DFT results

crystal & symmetry & case & method & remark & substitution energy [eV] \\
\hline
cubic ordered Cd$_{0.75}$Hg$_{0.25}$S & P-43m & Zn incorporated on the Hg sublattice, 1 in 4 & MS0 & doubtful & -1.27 \\
monoclinic RbKAuP & P2$_{1}$/m & Zn incorporated on the Au sublattice, 1 in 8 & GGA-PBEsol & doubtful & 0.99 \\
tetragonal MnPt$_{12}$In$_{3}$ & P4/mmm & Al incorporated on the In sublattice (site 1 of 2), 1 in 6 & r²SCAN-L & doubtful: it includes the strain energy of another functional's geometry & -0.94 \\
monoclinic AgTeO$_{3}$ & P2$_{1}$/m & As incorporated on the Te sublattice (6-fold site), 1 in 8 & SevenNet-0 (machine-learned potential) & - & -0.29 \\
BaCa2LaAg4 & R-3m & K substituting for Ba, 1 in 4 & r²SCAN & - & 1.00 \\
tetragonal Nb$_{5}$Te$_{4}$ & I4/m & Zn incorporated on the Nb sublattice (12-fold site), 1 in 25 & GGA-PBEsol & doubtful: it relaxed to a cell whose proportions differ from the given one's by over 8% & 1.47 \\
CaGeO$_{3}$ perovskite & Pnma & As incorporated on the Ge sublattice, 1 in 8 & MS1 & doubtful: it includes the strain energy of another functional's geometry & 2.37 \\
InTe & Fm-3m & Se substituting for Te, 1 in 16 & r²SCAN & doubtful & -0.19 \\
tetragonal MnFe$_{3}$Se$_{4}$ & P-42m & P incorporated on the Se sublattice, 1 in 16 & r²SCAN & doubtful: it includes the strain energy of another functional's geometry & 0.76 \\
tetragonal CrRh$_{2}$Sn & P4/mmm & Ru incorporated on the Rh sublattice, 1 in 16 & PET-OMat-S (machine-learned potential) & - & 0.71 \\
Nb4AlSnC2 & P-6m2 & B substituting for C, 1 in 8 & GGA-PBEsol & - & 0.27 \\
tetragonal TiSn$_{2}$O$_{6}$ & P4$_{2}$/mnm & N incorporated on the O sublattice (site 2 of 2), 1 in 24 & r²SCAN+D3(BJ)-ATM & - & 4.72 \\